r2SCAN meta-GGA run on (111)-oriented double perovskite Ba2MgMoO6 surface, terminated by a half layer of Mg over BaO3 finished: surface energy per unit area = 1.22 J m⁻²
r2SCAN meta-GGA run on SiC [P63mc], Zn migration by the interstitial mechanism, 4H, charge 0 finished: migration energy barrier Em parallel to the (0 0 1) plane = 0.77 eV, 3D migration energy Em (upper bound) = 1.27 eV
r2SCAN with HSE06 band edges run on GeSiS4 [I-4], N on S's site, in the growth that favours it most finished: energy of defect formation with the Fermi level at the gap centre = 2.36 eV
r2SCAN with HSE06 band edges run on alpha-As2Mg3, V_As defect, site 8a at 0 0 0 finished: E(2+/3+) - E_VBM = 0.38 eV, E_CBM - E(2+/3+) = 1.67 eV, E(+/2+) - E_VBM = 0.56 eV, E_CBM - E(+/2+) = 1.49 eV, E(0/+) - E_VBM = 1.88 eV, E_CBM - E(0/+) = 0.17 eV
r2SCAN with HSE06 band edges run on O12Sc6Te [R-3], V_Te defect (remark: further charges may be stable) finished: E(0/+) - E_VBM = 1.98 eV, E_CBM - E(0/+) = 3.43 eV, E(-/0) - E_VBM = 1.99 eV, E_CBM - E(-/0) = 3.41 eV, E(2-/-) - E_VBM = 2.28 eV, E_CBM - E(2-/-) = 3.12 eV
r2SCAN+rVV10 with HSE06 band edges run on DyRbS2 [R-3m], Zr_Dy defect (remark: further charges may be stable; 4f levels left out) finished: E(0/+) - E_VBM = 2.45 eV, E_CBM - E(0/+) = 0.74 eV
r2SCAN+rVV10 with HSE06 band edges run on Be2MgTe3 [Cc], Te_i defect, in the growth that favours it most finished: energy of defect formation with the Fermi level at the gap centre = 2.90 eV
r2SCAN meta-GGA run on Ru2Ge3 [P-4c2], (001) surface, ending in half a plane of RuGe2 over Ru finished: work function φ = 4.72 eV
r2SCAN meta-GGA run on (121)-oriented Ge2MgSr3 surface [Ibam], terminated by Sr over Sr, from the bulk band edges finished: CBM depth below vacuum = 1.45 eV
r2SCAN meta-GGA run on low-pressure BMg3N3, neutral V_N defect, site 2c at 1/3 2/3 0.25, N-rich finished: formation energy = 3.86 eV
r2SCAN+rVV10 run on HfI6Na2 [R-3] finished: hull distance = 0.0 meV atom⁻¹, atomisation energy per atom = 3.19 eV atom⁻¹, density ρ = 4.86 g/cm^3, spin-orbit-corrected formation energy per atom = -1.215 eV atom⁻¹
r2SCAN with HSE06 band edges run on CuInS4Si [I-4], In_Si defect, in the growth that favours it most (remark: further charges may be stable) finished: formation energy (charge 0, Fermi level at VBM) = 1.33 eV, formation energy (charge -1, Fermi level at VBM) = 1.96 eV